Simulation summary

formula  symmetry  case  functional  remark  result
orthorhombic iron tetrafluoride (FeF$_{4}$)  Cmmm  +1.5% uniaxial strain along [100]  LC-ωPBE  not the ground state  theoretical energy band gap 8.2 eV
rhombohedral B$_{2}$AsSb  R3m  -  BEEF-vdW  without LO-TO splitting  maximum zone-center phonon frequency (no LO-TO splitting) 661 1/cm